First-principles data

We ran r2SCAN+rVV10 on CaGa₂O₇Sb₂ [R32] and found that its ΔE_f is -2.03 eV/atom.
We ran HSE03 on V3Al [P4/mmm] and found that its density of states N(E) averaged over approximately E_F ± 0.4 eV is 0.596 states/eV per atom.
We ran DFT (PBEsol) on F₆LiRbZr [P312] and found that its elastic stiffness coefficient c33 is 33.16 GPa, its elastic stiffness coefficient c44 is 11.71 GPa, its Poisson's ratio from the Hill-averaged bulk and shear moduli is 0.303, its v_L (polycrystal) is 3.507 km/s, its shear sound speed (polycrystalline) is 1.865 km/s and its Debye temperature from elastic constants is 240.4 K.
We ran vdW-DF-cx on 2H-tungsten ditelluride (ε = +1.6% along [0001], all other strain components zero) and found that its strain energy per atom is 1.382 meV/atom and its σ (uniaxial, tension positive) is 1.046 GPa.
We ran HSEsol on ordered Mg₀.₂₅Cd₀.₇₅S [P3m1] and found that its theoretical E_gap is 2.47 eV.
We ran DFT (PBEsol) on InMgZr₂ [Fm3̄m] and found that its softest optical mode frequency at q = 0 (negative if unstable) is 142.0 cm^-1.
When CaO₆SeSn [P312] is calculated with SevenNet-0+D3(BJ) (machine-learned potential), the ΔE_f is -1.67 eV/atom.
When In4NSbPAs [Cm] is calculated with r2SCAN+D4 (remark: doubtful: it includes the strain energy of another functional's geometry), the ΔE_f is -0.15 eV/atom.
When Mg₃BN₃ (magnesium boron nitride) [P4/mmm] is calculated with r2SCAN meta-GGA, the average electron effective mass is 0.30 m0.
When MgY3O [Pm-3m] is calculated with r2SCAN meta-GGA, the density of states N(E) averaged over approximately E_F ± 0.2 eV is 0.478 states/eV per atom, the arithmetic mean of the Voigt and Reuss shear moduli is 53.05 GPa, the modulus of elasticity (Hill average) is 128.4 GPa, the elastic stiffness coefficient c11 is 132.2 GPa, the elastic stiffness coefficient c12 is 44.85 GPa and the elastic stiffness coefficient c44 is 60.42 GPa.
When Al₅AsN₂P₂ [I4̄m2] (external pressure of 3 GPa) is calculated with DD-PBE0, the theoretical E_gap is 1.90 eV.
We ran PBE0 on Fr2PI5 [I4mm] and found that its incompressibility is 7 GPa.
We ran DFT (PBEsol) on ordered Ge₀.₂₅Si₀.₇₅ [P2/m] and found that its softest optical mode frequency at q = 0 (negative if unstable) is 70.27 cm^-1.
When Cd₂S₃SeZn₂ [C2] is calculated with BEEF-vdW, the ΔE_f is -0.74 eV/atom.
We ran HSE06 hybrid DFT on cuprite cuprous oxide and found that its theoretical E_gap is 1.96 eV. As measured, Cu2O (Pn-3m) has a band gap of 2.17 eV (cuprite).
We ran r2SCAN-L on RbLi2F3 [Immm] (remark: doubtful) and found that its hole effective mass m_h* harmonically averaged over directions is 2.368 m0.